Calculated properties

Task: estimate the r²SCAN result for Hg_{Cu} in BaCu2O2 [I4_1/amd] (1/12 substitution).
Answer: total magnetization of the cell 1 μB and highest spin magnetic moment among all atomic sites 0.186 μB

Task: estimate the r2SCAN+rVV10 result for neutral V_{Rb} in RbFeSe2 [C2/c] (cell size N_atoms = 32) (remark: doubtful: the moment doesn't fit the electron count, so bands are partly filled on this k-mesh).
Answer: total magnetization of the cell 0.545 μB and highest spin magnetic moment among all atomic sites 3.411 μB

Q: What does PBEsol give for In_{Te} in β-TeO3 (1/8 substitution)?
A: The total magnetization of the cell is 3 μB and the highest spin magnetic moment among all atomic sites is 0.281 μB.

Q: What does LDA give for Cl substituting for S (next to 2 In and 1 Sc) in ScInS3 [Cc] (1 in 18) (remark: doubtful)?
A: The total magnetization of the cell is 0.000 μB and the highest spin magnetic moment among all atomic sites is 0.000 μB.

Q: What does r2SCAN+D3(BJ) give for W substituting for As in H6AsNO4 [I-42d] (1 in 4)?
A: The total magnetization of the cell is 1 μB.

Q: What does r²SCAN give for Sb_{Ge} in BaZrGeO5 [C2/c] (1/4 substitution)?
A: The total magnetization of the cell is 1 μB and the highest spin magnetic moment among all atomic sites is 0.201 μB.

Q: What does r2SCAN+rVV10 give for neutral C_{N} in MnHgC4N4S4 [P1] (cell size N_atoms = 28)?
A: The total magnetization of the cell is 9 μB and the highest spin magnetic moment among all atomic sites is 4.120 μB.

Q: What does r²SCAN give for Mo_{Al} (6-fold site) in θ-Al2O3 (1/12 substitution)?
A: The total magnetization of the cell is 3 μB.

Task: estimate the PBEsol+D3(BJ) result for neutral Cd_{Te} (site 3 of 3) in CdHgSTe [P3m1] (cell size N_atoms = 36).
Answer: total magnetization of the cell 0.000 μB and highest spin magnetic moment among all atomic sites 0.000 μB

Q: What does BEEF-vdW give for Pb_{Ga} in rhombohedral perovskite LaGaO3 (1/8 substitution)?
A: The total magnetization of the cell is 0.999 μB and the highest spin magnetic moment among all atomic sites is 0.255 μB.

Task: estimate the PBEsol result for N_{O} (4-fold site) in Ba2LaSbO6 [C2/m] (1/24 substitution).
Answer: total magnetization of the cell 1 μB and highest spin magnetic moment among all atomic sites 0.632 μB

Q: What does r²SCAN give for As_{S} (next to 2 Cd and 2 Zn) in CdZn3S2Se2 [Amm2] (25% As-doped) (remark: doubtful)?
A: The total magnetization of the cell is 0.347 μB and the highest spin magnetic moment among all atomic sites is 0.098 μB.

Task: estimate the PBEsol result for Ir substituting for Co in B2 CoGa [Pm-3m] (1 in 16) (remark: doubtful).
Answer: total magnetization of the cell 0.996 μB

Q: What does PBEsol+D3(BJ) give for Si substituting for As (site 3 of 4) in In2AlPAs2 [P3m1] (1 in 16) (remark: doubtful: the moment doesn't fit the electron count, so bands are partly filled on this k-mesh)?
A: The total magnetization of the cell is 0.556 μB and the highest spin magnetic moment among all atomic sites is 0.065 μB.

Q: What does r²SCAN give for N_{O} (site 1 of 4) in Zn2Si3O8 [C2/m] (1/24 substitution)?
A: The total magnetization of the cell is 1 μB and the highest spin magnetic moment among all atomic sites is 0.683 μB.

Q: What does PBEsol give for Si_{O} (next to 4 Gd) in Gd2Sn2O7 [Fd-3m] (1/28 substitution)?
A: The total magnetization of the cell is 58 μB and the highest spin magnetic moment among all atomic sites is 6.850 μB.